Calculated properties

formula & system & method & remark & segregation energy relative to the equivalent site in bulk TiSi$_2$ (negative if bound), most stable site [eV] \\
\hline
W substituting for Ti at the (113) twin boundary in C54 TiSi$_2$ & 1.4 solute atoms per nm², with a the shortest axis and c the longest & RPBE & not checked against measurements; the solute's site lies off the boundary plane & 0.01 \\